{"formula": "hafnium ditelluride", "sg": "P-3m1", "case": "neutral Hf vacancy defect (Vac_Hf), in the hafnium-rich limit, using a cell of 27 atoms", "xc": "PET-MAD-S 1.6 (machine-learned potential)", "remark": "doubtful: it includes the strain energy of another functional's geometry", "defect formation energy [eV]": 4.64}
{"formula": "InGaSeTe", "sg": "Cm", "case": "two-dimensional crystal, 2-layer", "xc": "PBE+D3(BJ)", "ionization energy [eV]": 5.16}